Computed values

K2TaVO6 [P4/mmm] was studied in PET-MAD-S 1.6 (machine-learned potential), where its lowest optical phonon at the zone centre (negative if imaginary) equals -533.9 cm⁻¹. Mg5ZnSe6 [P4/mmm] was studied in PBEsol, where its lowest optical phonon at the zone centre (negative if imaginary) equals -43.46 cm⁻¹. Cd2HgS3 [P3m1] (+1% biaxial strain in the (0001) plane) was studied in PET-OMAD-S (machine-learned potential), where its lowest optical phonon at the zone centre (negative if imaginary) equals 26.73 cm⁻¹. akimotoite (MgSiO3) (-1% [0001] uniaxial strain) was studied in rigid-ion Morse (force field), where its lowest optical phonon at the zone centre (negative if imaginary) equals 200.2 cm⁻¹. Within CHGNet 0.3.0 (machine-learned potential), GaNbO2Se2 [Cmmm] is found to have a lowest optical phonon at the zone centre (negative if imaginary) of -167.9 cm⁻¹. GaAl2B2As5 [Imm2] (-3% [100] uniaxial strain) was studied in PBEsol, where its lowest optical phonon at the zone centre (negative if imaginary) equals 60.39 cm⁻¹. Within MACE-MPA-0 (machine-learned potential), Sr2ZrRuO6 [I4/m] is found to have a lowest optical phonon at the zone centre (negative if imaginary) of -44.47 cm⁻¹. Zr3Si3N8 [R3] was studied in PBEsol, where its lowest optical phonon at the zone centre (negative if imaginary) equals 111.8 cm⁻¹, its mean electronic relative permittivity equals 7.199, its long-wavelength refractive index (mean over directions) equals 2.683 and its birefringence (extraordinary less ordinary index) equals -0.055.